At the G0W0@ωB97X-D3(BJ)//ωB97X-D3(BJ) level, gaseous RuOCl3 (name: trichlorooxoruthenium) (remark: not checked against measurements) shows a binding energy of occupied level 13, counted from the highest, with levels of like energy grouped of 16.2 eV, a binding energy of occupied level 14, counted from the highest, with levels of like energy grouped of 16.4 eV, a binding energy of occupied level 15, counted from the highest, with levels of like energy grouped of 16.4 eV, a binding energy of occupied level 16, counted from the highest, with levels of like energy grouped of 25.4 eV and a binding energy of occupied level 17, counted from the highest, with levels of like energy grouped of 30.3 eV.
At the RPBE ΔSCF on r²SCAN+rVV10 geometries level, a surface Co atom (bonded to 9 Co, and to Ge of the adsorbate; level with the adsorbate-free surface's top heavy atom; one of 2 alike) beside reacted GeCl4 (split into Ge (on Co) and 4 × Cl (on Co)) on bare Co(0001) surface (areal coverage of 1.19 per square nanometer) (remark: its lab check passed, but had no case like this; its calibration, in a metal, may not carry over; other products may be lower; about the mean of a spin-split line) shows a Co 2p3/2 core-level binding energy relative to EF (calibrated against one experimental peak) of 778.18 eV.
According to PBEsol + Kubo-Greenwood, random substitution of silicon by tin in NiSi (Pnma, No. 62) (3.1 defects per 100 lattice sites, i.e. 6% of the Si sublattice, static lattice, directionally averaged) (remark: the extrapolation to zero broadening is over 20% unsure) has a ρ_res of 7.3 μΩ-cm and a ρ_res/c (c = defect concentration) of 2.3 μΩ cm per % of sites.
At the HSE06 ΔSCF on r²SCAN+rVV10 geometries level, a surface Mg atom (bonded to 5 O, and to Cl of the adsorbate; 0.1 Å above the adsorbate-free surface's top heavy atom; one of 4 alike) beside intact adsorbed TaCl5 on clean MgO(100) (areal coverage of 0.71 per square nanometer) (remark: its lab check passed, but had no case like this; a bond of the surface opens) shows a XPS chemical shift of Mg 2p3/2 from the substrate component of 0.89 eV.
At the DFT-PBEsol level, monolayer NbOI2 in the NbOI2-type structure (at +4% strain along the metal-oxygen chain axis with the other axis held, uniform polarization reversal at fixed lattice) (remark: not checked against measurements) shows an Eb for polarization reversal of 111.85 meV per 8-atom cell.
At the PBEsol at r²SCAN's lattice level, Ag on Zn's site next to Al on Zn's site in wurtzite ZnO (P63mc) (charge 0, C1 symmetry, local vibrational mode: the 3rd highest of 8) (remark: its lab check passed, but had no case like this) shows a harmonic wavenumber ν̃ of 658 cm^-1.
According to r²SCAN + one-dimensional multiphonon theory with HSE06 coupling, a vacancy of O in theta-Al2O3 (C2/m) (on the O site with 3 Al neighbours at a mean 1.83 Å, net spin 0 μB at charge +2 and 1 μB at charge +1) (remark: one charge is never the lowest (negative U); one vibration describes it poorly; the repulsion is overstated; such values missed their lab check badly, and real capture can be far faster) has a hole-capture cross section of the +1 charge state at room temperature, direct multiphonon process of 1.2e-22 cm².
According to r²SCAN ΔSCF on r²SCAN+rVV10 geometries, a surface Hf atom (bonded to 5 O and F, and to O of the adsorbate; 3.9 Å below the adsorbate-free surface's top heavy atom; one of 2 alike) beside adsorbed atomic O on amorphous HfO2 with 6.7 F atoms/nm² (areal coverage of 0.84 per square nanometer) (remark: its lab check passed, but had no case like this; one small patch, and a learned potential made the glass; the surface is metastable, as it has a lower form; a bond of the surface opens; less sure for a transition metal in a compound) has a XPS chemical shift of Hf 4f7/2 from the substrate component of 0.48 eV, a Hf 4f7/2 CLS in the initial-state approximation, relative to the substrate peak of 0.45 eV and a core-hole screening contribution to the Hf 4f7/2 BE shift relative to the substrate signal of 0.03 eV.
According to PBE0-D3(BJ)/SMD//B3LYP-D4, the aqueous oxidation of the Si-Si bond of Si(SiH3)F2-SiH3 (a cluster model of silicon) by H2O2 (1 further explicit water, etchant at 1 mol/L, an alternative to the lowest path found, one-step oxidation) (remark: this method missed its lab check) has an activation free energy at 25 °C (largest rise from the reactants or any earlier minimum) of 96.1 kJ/mol.
At the optB88-vdW//rev-vdW-DF2 level, *Mo(NH)Br4 → *Mo(HBr)NBr3 on β-Mo2N(001) (Mo/N termination) (remark: this method puts whole depositions too far uphill) shows a reaction energy for separately adsorbed reactants and products of 1.35 eV.
According to DFT-PBEsol, the band of the antisymmetric Si-O stretch of O bonded to two Si (mixed with the rock of CH3 bonded to N; one mode per cell) at the reacting site after the step O-SiMe3* + SiH(NMe2)3 → O-SiH(NMe2)2* + SiMe3(NMe2) (earlier: SiMe3(NMe2) binds at O-H and loses NMe2 as HNMe2) on Q³ α-cristobalite SiO2(101) surface (4.9 SiOH nm⁻²) (slab model with a cell area of 1.6 nm²) (remark: not checked against measurements; the product may have lower forms; rough, from few k-points) has a sum of the two in-plane components of the infrared intensity per cell of 140 km/mol.
According to r²SCAN on a learned potential's geometries, an additional N atom in a-TiN (avg. across cells) (remark: exchange with the host's own atoms wasn't searched, and may be easier; a learned potential made the glass) has a ⟨a⟩ along the easiest percolating path of 1.4 Å.
At the DFT-r2SCAN level, an H atom (neighbours In at 1.77 Å (which has 4 O), Zn at 1.97 Å (4 O), In at 2.36 Å (4 O); nearest O at 2.45 and 2.62 Å) at an O vacancy with one H 2.2 Å away (charge -1; as H on metal; the missing O was bonded to 3 In and 1 Ga; the metals nearest to the vacant site are Ga at 1.6 Å, In at 2.2 Å, In at 2.5 Å, In at 2.5 Å and Ga at 3.4 Å) in amorphous In-Ga-Zn-O (In:Ga:Zn = 2:1:2) (remark: such values missed their lab check, which had only other elements; a learned potential made the glass; it may ionize in a larger cell; metals trap two of the electrons, and in HSE06 such forms are almost never as stable as charge +1) shows a ²H C_Q of 0.052 MHz and an electric-field-gradient (EFG) asymmetry η of 0.38.
According to DFT-r2SCAN, interstitial Mg at the ⟨a+c⟩ mixed TD in AlN (P63mc, No. 186) (Burgers vector b = 1/3⟨11-23⟩, ξ ∥ [0001], glide plane (1-100), most stable core structure found, defect spacing of 10.0 Å along the dislocation line) (remark: this method missed its lab check in Si; the core shifts or is rebuilt, so it depends on the defects' spacing; may not be converged with the cell's size) has a binding energy to the dislocation (positive = attractive) at a Fermi level 0.9 eV above the VBM of 3.71 eV and a binding energy to the dislocation (positive = attractive) at a Fermi level 3.58 eV above the VBM of 9.11 eV.
At the r²SCAN+rVV10//rev-vdW-DF2 level, OH adsorbed on Si-terminated NiSi2(111) precovered with 10.4 O per nm² (periodic surface cell of 1.15 square nanometres) (remark: the same calculation in rev-vdW-DF2 missed its lab check on clean surfaces; the surface itself rearranges; the layer rearranges into a lower form than its reference; may include a further rebuilding of the surface) shows a ΔE_form (ref. H2O(g) and H2(g)) of -1.44 eV and a ΔΔE_ads vs. clean surface (positive = weaker binding) of -0.15 eV.
At the DFT-HSE06 level, near-interfacial C-site Si in the Al2O3/4H-SiC(0001) system (4H-SiC (000-1) (C face) against Al2O3, interface 2, 0.5 Å deep on the 4H-SiC side, O_1Si_3 site) (remark: one site in one model) shows a spin-only total magnetic moment of the supercell, charge state +2 of 2 μB, a closest-neighbor bond length of the Si atom, to O, charge state +2 of 1.587 Å, an IAO charge of the Si atom, charge state +2 of 0.66 e and a peak single-atom spin from Hirshfeld population analysis, on Si, in the +2 charge state of 0.44 μB.
At the G0W0 from r²SCAN + r²SCAN relaxation energies level, Re_Zr in HfZrO4 (P-1, No. 2) (ordered phase of the alloy) (remark: spin-orbit coupling matters here, and is left out; less sure for a partly filled d or f shell; the host's gap may be too narrow; not converged with the cell's size; not checked against measurements) shows a trap level Et − Ev (3+/2+) of 1.32 eV.
At the DFT-r2SCAN level, a Zn atom (bonded to 4 O; 3.64 Å from the defect) at an O vacancy with one H 3.4 Å away (charge -1; as H on metal; the missing O was bonded to 1 In, 1 Ga and 2 Zn; the metals nearest to the vacant site are In at 1.4 Å, In at 2.1 Å, In at 2.1 Å, Zn at 3.0 Å and Ga at 3.4 Å) in amorphous In-Ga-Zn-O (In:Ga:Zn = 4:2:3) (remark: such values missed their lab check; a learned potential made the glass; metals trap two of the electrons, and in HSE06 such forms are almost never as stable as charge +1; the sign means little, as η is near 1) shows a C_Q (e²qQ/h) of ⁶⁷Zn of 23.2 MHz and an electric-field-gradient (EFG) asymmetry η of 0.95.
At the DFT-r2SCAN level, an O atom (bonded to 4 In; to 3 In without the defect; 2.60 Å from the defect) at an O vacancy holding two H (charge 0; as two H on metals; the missing O was bonded to 4 In; nearest metals In at 1.9 Å, In at 2.1 Å, In at 2.4 Å, In at 2.6 Å and In at 3.4 Å) in In-Zn-O in the amorphous phase (In:Zn at. ratio 2:1) (remark: such values missed their lab check; a learned potential made the glass) shows a C_Q (e²qQ/h) of ¹⁷O of -3.46 MHz and an electric-field-gradient (EFG) asymmetry η of 0.33.
At the LAK on r²SCAN geometries level, a Zn atom (bonded to 5 O; to 4 O without the defect; 3.67 Å from the defect) at an O vacancy holding one H (charge -1; as H on metal; the missing O was bonded to 4 Zn; nearest metals Zn at 1.7 Å, Zn at 1.8 Å, Zn at 2.3 Å, Zn at 3.2 Å and Zn at 3.4 Å) in In-Zn-O in the amorphous phase (In:Zn at. ratio 1:2) (remark: such values missed their lab check; a learned potential made the glass; it may ionize in a larger cell; metals trap two of the electrons, and in HSE06 such forms are almost never as stable as charge +1; includes a lasting rearrangement of the glass) shows a C_Q (e²qQ/h) of ⁶⁷Zn of -20.9 MHz.
According to DFT-PBEsol, polar orthorhombic (Pca21) ZrO2 with Mg on 6.25% of the cation sites and Nb on 12.5% of the cation sites (stress-free boundary conditions, one quasirandom Zr26Nb4Mg2O64 simulation cell, whole-cell polarization switching that swaps polar and spacer layers) (remark: not checked against measurements) has an energy difference between the reversed and initial states at fixed dopant positions of 1.1 meV per formula unit and a Ps = ΔP/2 along the c axis of 53.4 μC/cm².
At the optB88-vdW//rev-vdW-DF2 level, Al(CH3)2Cl* on Al-terminated NiAl(100) (remark: the same calculation in rev-vdW-DF2 missed its lab check on binding energies) shows a ΔG_ads (harmonic approximation, 200 °C, 10 Pa) of -0.65 eV, a ΔG_ads (harmonic approximation, 300 °C, 10 Pa) of -0.37 eV and a ΔG_ads (harmonic approximation, 400 °C, 10 Pa) of -0.10 eV.
At the r²SCAN with HSE06 band edges level, Au_Ti in Pb2ZrTiO6 (R3m, No. 160) shows a highest thermodynamically stable charge state of 1 e and a lowest stable charge state of -3 e.
According to PBEsol on rescaled r²SCAN geometries, a free-standing 1.91 nm thick (111) film of TaN (Fm-3m) (15 atomic layers, both faces Ta-terminated, 300 K, current along [1-21]) (remark: not checked against measurements) has a Sharvin conductance per unit width with EF shifted by -0.2 eV of 21.3 G₀/nm, a Sharvin conductance per unit width with EF shifted by -0.1 eV of 21.8 G₀/nm, a Sharvin conductance per unit width with EF shifted by +0.1 eV of 23.9 G₀/nm and a Sharvin conductance per unit width with EF shifted by +0.2 eV of 24.0 G₀/nm.